Simulation summary

A neutral Si monovacancy (VSi) (site 4 of 11) in Ge4Si11C in Cm (32-atom cell, chemical potentials of the pure elements) was studied in HSE06 (remark: doubtful: it includes the strain energy of another functional's geometry), where its formation energy equals 3.16 eV.